Interstitial rhodium in monoclinic hafnium dioxide (0 charge state, S = 1/2, symmetry close to C1) was studied in PBEsol on HSE06 geometries (remark: this charge is never the stable one), where its total spin population on the Hf atoms equals 0.01 electrons, its total spin population on the O atoms equals 0.29 electrons and its total spin population on the Rh atoms equals 0.70 electrons.